Q: What does PET-OMat-S (machine-learned potential) give for cubic perovskite BaO$_{3}$Ti?
A: The relative energy E$_{rel}$ (reference: P4mm structure) is 11.71 meV atom⁻¹.

Task: estimate the PBEsol result for cubic perovskite O$_{3}$PbTi (optimized from Pm-3m input geometry).
Answer: relative energy E$_{rel}$ (reference: P4mm structure) 15.90 meV atom⁻¹